According to HSE, MoW2Ge3Si3 (Amm2) (remark: doubtful: it includes the strain energy of another functional's geometry) has a ΔH_mix relative to WGeSi (Fmm2) and MoGeSi (Fmm2) of -1.739 meV/atom.